DFT results

We ran DFT-r2SCAN on WCo7 (Fm-3m, No. 225) and found that its crystallographic density Dx is 11.10 g/cm^3, its mean NN distance is 2.508 Å, its a-axis length is 7.093 Å and its mean bond length between the Co site and its 12 nearest neighbours is 2.508 Å.
When Ba4Sr3MgGe4 (Pm) is calculated with DFT-HSE06, the crystallographic density Dx is 4.491 g/cm^3, the mean NN distance is 3.230 Å, the a-axis length is 8.514 Å, the b-axis lattice constant is 5.125 Å, the unit-cell edge length c is 9.553 Å and the β angle of the conventional unit cell is 91.69 deg.
When Cd2NF (Fd-3m) is calculated with DFT-r2SCAN, the crystallographic density Dx is 7.339 g/cm^3, the mean NN distance is 2.388 Å, the a-axis length is 9.773 Å and the mean bond length between the Cd site and its 6 nearest neighbours is 2.449 Å.
We ran DFT-PBEsol on Ru3PtNi2 (Cmmm) and found that its crystallographic density Dx is 13.38 g/cm^3, its mean NN distance is 2.573 Å, its a-axis length is 3.693 Å, its b-axis lattice constant is 11.01 Å, its unit-cell edge length c is 3.760 Å and its mean bond length between the Ru site and its 12 nearest neighbours is 2.622 Å.
When SnSe2 (R-3m, No. 166) is calculated with r2SCAN+D3(BJ), the crystallographic density Dx is 5.731 g/cm^3, the mean NN distance is 2.711 Å, the a-axis length is 3.824 Å and the mean bond length between the Sn site and its 6 nearest neighbours is 2.711 Å. In the lab, SnSe2 (trigonal, P-3m1) shows a density of 6.01 g/cm³.
When Zn2SnO4 (C2/m, No. 12) is calculated with DFT-r2SCAN, the crystallographic density Dx is 5.964 g/cm^3, the mean NN distance is 1.939 Å, the a-axis length is 10.92 Å, the b-axis lattice constant is 3.234 Å, the unit-cell edge length c is 5.221 Å and the β angle of the conventional unit cell is 108.9 deg. When Zn2SnO4 (spinel, Fd-3m) is measured, the density is 6.393 g/cm³ (X-ray density).
We ran DFT-r2SCAN on TcAgF6 (R-3, No. 148) and found that its crystallographic density Dx is 4.675 g/cm^3, its mean NN distance is 1.946 Å, its a-axis length is 5.128 Å, its unit-cell edge length c is 14.96 Å and its mean bond length between the Tc site and its 6 nearest neighbours is 1.888 Å.
We ran DFT-HSE06 on CaLa2TiO6 (R-3, No. 148) and found that its crystallographic density Dx is 5.645 g/cm^3, its mean NN distance is 2.074 Å, its a-axis length is 5.849 Å, its unit-cell edge length c is 13.75 Å and its mean bond length between the Ti site and its 6 nearest neighbours is 1.963 Å.
When rock salt ErP (+2.4% equibiaxial strain in (110)) is calculated with DFT-PBEsol (remark: not the ground state), the crystallographic density Dx is 7.452 g/cm^3, the mean NN distance is 2.788 Å, the shortest Er nearest-neighbour distance is 2.788 Å, the longest center-to-vertex distance in the Er coordination polyhedron is 2.844 Å and the out-of-plane strain normal to (110) is -1.708 %. In the lab, unstrained ErP (Fm-3m) shows a density of 7.472 g/cm³ (X-ray).
We ran DFT-r2SCAN on HfAl12 (Fm-3m, No. 225) and found that its crystallographic density Dx is 2.635 g/cm^3, its mean NN distance is 2.575 Å, its a-axis length is 10.82 Å and its mean bond length between the Al site and its 5 nearest neighbours is 2.569 Å.
When Ti3Fe4Sn (P4/mmm, No. 123) is calculated with DFT-r2SCAN, the crystallographic density Dx is 7.648 g/cm^3, the mean NN distance is 2.555 Å, the a-axis length is 2.984 Å, the unit-cell edge length c is 11.84 Å and the mean bond length between the Sn site and its 14 nearest neighbours is 2.795 Å.
We ran DFT-r2SCAN on NiCu2Al3 (P4/mmm, No. 123) and found that its crystallographic density Dx is 5.924 g/cm^3, its mean NN distance is 2.513 Å, its a-axis length is 2.921 Å, its unit-cell edge length c is 8.765 Å and its mean bond length between the Ni site and its 10 nearest neighbours is 2.565 Å.
When Y2ScGaN4 (I-4m2) is calculated with DFT-r2SCAN, the crystallographic density Dx is 5.666 g/cm^3, the mean NN distance is 2.211 Å, the a-axis length is 4.744 Å, the unit-cell edge length c is 9.077 Å and the mean bond length between the Ga site and its 2 nearest neighbours is 2.138 Å.
When Cu2Al3 (I4/mmm) is calculated with DFT-r2SCAN, the crystallographic density Dx is 5.023 g/cm^3, the mean NN distance is 2.605 Å, the a-axis length is 2.750 Å, the unit-cell edge length c is 18.18 Å and the mean bond length between the Cu site and its 14 nearest neighbours is 2.799 Å.
When Cu3VS4 (I-42m, No. 121) is calculated with DFT-r2SCAN, the crystallographic density Dx is 4.332 g/cm^3, the mean NN distance is 2.225 Å, the a-axis length is 5.239 Å, the unit-cell edge length c is 10.33 Å and the average distance from the S site to its first coordination shell is 2.192 Å. In experiments on Cu3VS4 (sulvanite, P-43m), the density is 4 g/cm³ (specific gravity, natural mineral).
We ran DFT-r2SCAN on BaTaP2 (R-3m, No. 166) and found that its crystallographic density Dx is 7.045 g/cm^3, its mean NN distance is 2.718 Å, its a-axis length is 3.790 Å, its unit-cell edge length c is 21.61 Å and its mean bond length between the Ta site and its 6 nearest neighbours is 2.583 Å.
We ran DFT-r2SCAN on O3-NaNiO2 (R-3m) and found that its crystallographic density Dx is 4.859 g/cm^3, its mean NN distance is 2.061 Å, its a-axis length is 2.945 Å, its unit-cell edge length c is 15.52 Å and its mean bond length between the Ni site and its 6 nearest neighbours is 1.972 Å. In experiments on it, a = 2.96, c = 15.77 Å (hexagonal, high-temperature form, above 220 C). In experiments on NaNiO2 (monoclinic low-temperature form, C2/m), the density is 4.72 g/cm³.
When LiScTe2 (Pnnm, No. 58) is calculated with DFT-r2SCAN, the crystallographic density Dx is 4.963 g/cm^3 and the mean NN distance is 2.917 Å.
When Ca2PdAu3Ga2 (P3m1, No. 156) is calculated with DFT-r2SCAN, the crystallographic density Dx is 9.430 g/cm^3, the mean NN distance is 2.758 Å, the a-axis length is 4.467 Å, the unit-cell edge length c is 9.342 Å and the mean bond length between the Ga site and its 6 nearest neighbours is 2.684 Å.
When Sr4Ca4Mg3Ag (P1) (at 1 GPa) is calculated with DFT-r2SCAN (remark: doubtful: the cells may differ in a second way, such as a distortion that only some of them made, so their differences needn't come from the stated change), the crystallographic density Dx is 2.620 g/cm^3, the mean NN distance is 3.255 Å, the shortest Mg nearest-neighbour distance is 2.989 Å, the longest center-to-vertex distance in the Mg coordination polyhedron is 3.869 Å and the ΔV/V is -8.425 %.
When K3MoTe4 (I-43m) is calculated with DFT-r2SCAN, the crystallographic density Dx is 3.908 g/cm^3, the mean NN distance is 2.920 Å, the a-axis length is 8.504 Å and the average distance from the Te site to its first coordination shell is 2.587 Å.
We ran DFT-PBEsol on Co2RhAl (P4/mmm, No. 123) and found that its crystallographic density Dx is 8.531 g/cm^3, its mean NN distance is 2.478 Å, its a-axis length is 3.505 Å, its unit-cell edge length c is 3.926 Å and its mean bond length between the Rh site and its 12 nearest neighbours is 2.580 Å.
When B2 RhHf is calculated with DFT-r2SCAN, the crystallographic density Dx is 13.64 g/cm^3, the mean NN distance is 2.813 Å, the a-axis length is 3.248 Å and the mean bond length between the Hf site and its 8 nearest neighbours is 2.813 Å. In experiments on RhHf (Pm-3m), a = 3.227 Å (CsCl type, X-ray diffraction).
We ran DFT-r2SCAN on CGeSi3 (C2/m, No. 12) and found that its crystallographic density Dx is 3.426 g/cm^3, its mean NN distance is 2.059 Å, its a-axis length is 11.81 Å, its b-axis lattice constant is 3.544 Å, its unit-cell edge length c is 8.935 Å and its β angle of the conventional unit cell is 118.8 deg.
We ran DFT-r2SCAN on Y2VNiO6 (R-3, No. 148) (remark: doubtful) and found that its crystallographic density Dx is 5.797 g/cm^3, its mean NN distance is 1.984 Å, its a-axis length is 5.457 Å, its unit-cell edge length c is 12.78 Å and its mean bond length between the Y site and its 3 nearest neighbours is 2.213 Å.
We ran DFT-r2SCAN on Hg2Ga2S3Te (Pm, No. 6) and found that its crystallographic density Dx is 6.147 g/cm^3, its mean NN distance is 2.459 Å, its a-axis length is 5.459 Å, its b-axis lattice constant is 3.567 Å, its unit-cell edge length c is 10.87 Å and its β angle of the conventional unit cell is 102.5 deg.
We ran DFT-r2SCAN on Al3PBi2 (P4/mmm, No. 123) and found that its crystallographic density Dx is 6.782 g/cm^3, its mean NN distance is 2.919 Å, its a-axis length is 3.332 Å, its unit-cell edge length c is 11.69 Å and its average distance from the Al site to its first coordination shell is 3.135 Å.
We ran DFT-PBEsol on In2AlSbAs2 (Imm2, No. 44) and found that its crystallographic density Dx is 5.141 g/cm^3, its mean NN distance is 2.600 Å, its a-axis length is 4.304 Å, its b-axis lattice constant is 4.335 Å, its unit-cell edge length c is 18.29 Å and its mean bond length between the Sb site and its 4 nearest neighbours is 2.713 Å.
When MgCdPt3Si (R3m) is calculated with DFT-r2SCAN, the crystallographic density Dx is 12.73 g/cm^3, the mean NN distance is 2.573 Å, the a-axis length is 5.476 Å, the unit-cell edge length c is 11.30 Å and the mean bond length between the Cd site and its 16 nearest neighbours is 3.082 Å.
We ran DFT-HSE06 on Ga5AgSeS7 (R3m, No. 160) and found that its crystallographic density Dx is 4.585 g/cm^3, its mean NN distance is 2.383 Å, its a-axis length is 7.292 Å, its unit-cell edge length c is 17.93 Å and its average distance from the Ga site to its first coordination shell is 2.472 Å.
When CuNi3Au3In3 (P3m1) is calculated with DFT-r2SCAN, the crystallographic density Dx is 11.61 g/cm^3, the mean NN distance is 2.582 Å, the a-axis length is 4.284 Å, the unit-cell edge length c is 10.57 Å and the mean bond length between the Cu site and its 11 nearest neighbours is 2.726 Å.
When Ti3Ru4Sb (R-3m, No. 166) is calculated with DFT-r2SCAN, the crystallographic density Dx is 9.348 g/cm^3, the mean NN distance is 2.649 Å, the a-axis length is 4.366 Å, the unit-cell edge length c is 21.61 Å and the mean bond length between the Ti site and its 8 nearest neighbours is 2.678 Å.